Computed values

We ran PBE+D3(BJ) on a S_Se center (site 3 of 3) in Hf2Se3Te (P3m1, #156) (on 1 of 12 sublattice sites) and found that its DOS near EF (about ±0.4 eV) is 0.174 states/eV per atom.

We ran PET-OMAD-S (machine-learned potential) on In4SbAs3 (P-43m, #215) and found that its atomic volume is 29.8 Å^3/atom.